First-principles data

At the LAK on r²SCAN geometries level, an O atom (bonded to 2 In, 1 Ga and 1 Zn; 3.03 Å from the defect) at an O vacancy (charge +2; the missing O was bonded to 2 In and 1 Zn; nearest metals In at 2.5 Å, Zn at 2.6 Å, In at 2.7 Å, Ga at 3.3 Å and Ga at 3.6 Å) in low-density non-crystalline InGaZnO4 (mass density 4.75 g/cm³) (remark: such values missed their lab check; a learned potential made the glass; the structure isn't a minimum in HSE06; includes a lasting rearrangement of the glass; the sign means little, as η is near 1) shows a ¹⁷O QCC (C_Q) of 3.11 MHz.
According to r2SCAN, an O atom (bonded to 1 In, 2 Ga and 1 Zn; 3.04 Å from the defect) at an O vacancy (charge 0; the missing O was bonded to 1 In, 1 Ga and 1 Zn; nearest metals Ga at 1.5 Å, Zn at 1.7 Å, In at 2.4 Å, Zn at 3.2 Å and In at 3.7 Å) in amorphous oxide with a metal composition of In:Ga:Zn = 5:1:6 (remark: such values missed their lab check; a learned potential made the glass) has a ¹⁷O QCC (C_Q) of -2.49 MHz and an EFG asymmetry parameter η of 0.89.